Calculated properties

a single Cr adatom at a close-packed step of Al(100)
functional: RPBE
remark: the same calculation in r2SCAN+rVV10 missed its lab check on metal adatoms
step-foot adsorption energy, E_ads = E(slab+atom) − E(slab) − E(atom): -2.564 eV

single Sb adatom at a close-packed step of Ag(100)
functional: RPBE
remark: not checked against measurements
step-foot adsorption energy, E_ads = E(slab+atom) − E(slab) − E(atom): -2.611 eV

Pt monomer at an A step (square microfacet) on Cu(111)
functional: GGA-PBEsol
remark: the same calculation in r2SCAN+rVV10 missed its lab check on metal adatoms; the adatom is metastable, as it's lower once it enters or rearranges the surface
step-foot adsorption energy, E_ads = E(slab+atom) − E(slab) − E(atom): -6.117 eV